Simulation summary

## Nb14WMo (Cmmm)
r²SCAN results
electronic density of states N(EF) with SO coupling: 1.21 per eV per atom

## Au2AgLa3 (P4/mmm)
r²SCAN results
electronic density of states N(EF) with SO coupling: 0.74 per eV per atom

## Ga2Au2Pd3 (C2/m)
r²SCAN results
electronic density of states N(EF) with SO coupling: 0.34 per eV per atom

## InIr2Y5 (I4/mcm)
r²SCAN results
electronic density of states N(EF) with SO coupling: 0.85 per eV per atom

## CrW2Nb (F-43m)
r²SCAN results
electronic density of states N(EF) with SO coupling: 0.53 per eV per atom
spin-orbit-corrected cohesive energy E_coh: 6.17 eV/atom

## Pt4Mg4Si3 (C2/c)
r²SCAN results
electronic density of states N(EF) with SO coupling: 0.17 per eV per atom
spin-orbit-corrected cohesive energy E_coh: 4.59 eV/atom

## Ir5Ru4Ni (P4/mmm)
r²SCAN results
electronic density of states N(EF) with SO coupling: 0.98 per eV per atom
spin-orbit-corrected cohesive energy E_coh: 6.12 eV/atom

## BiFe6La12 (Im-3)
r²SCAN results
electronic density of states N(EF) with SO coupling: 0.83 per eV per atom